Computed values

compound  space group  method  formation energy from the elements [eV per atom]
CsAuBr₃  C2/m, monoclinic  DFT (PBE)  -1.00